Computed values

We ran r2SCAN ΔSCF on r2SCAN+rVV10 geometries on a surface Cu atom (bonded to H and 9 Cu; level with the adsorbate-free surface's top heavy atom; one of 2 alike) beside the adsorbed product of the step OH* → O* + H* (earlier: OH is adsorbed alone) on bare Cu(111) (coverage 1.14 per nm²) (remark: the product may have lower forms) and found that its Cu 2p3/2 core-level binding energy relative to EF (calibrated against one experimental peak) is 932.70 eV, its copper 2p3/2 core-electron binding energy shift (ΔCEBE) from the same level in the substrate is -0.10 eV, its Cu 2p3/2 BE shift from the substrate line (initial-state part only) is -0.11 eV and its ΔBE_final(Cu 2p3/2) vs. substrate peak is 0.01 eV.
We ran r2SCAN ΔSCF on r2SCAN+rVV10 geometries on a surface Cu atom (bonded to O, and to N of the adsorbate; 0.4 Å below the adsorbate-free surface's top heavy atom) beside reacted SiH2(NEt2)2 (split into C8H21N2Si (on Cu and O) and H (on Cu)) on bare Cu2O (111) substrate (surface coverage 0.81 nm⁻²) (remark: its lab check passed, but had no case like this; another termination may be more stable; the surface is metastable, as it has a lower form; includes a rearrangement of the slab; its calibration, in a metal, may not carry over; other products may be lower; less sure for a transition metal in a compound) and found that its EB(Cu 2p3/2) (adsorbate-free surface E_vac = 0, calibrated to one experimental line) is 938.05 eV.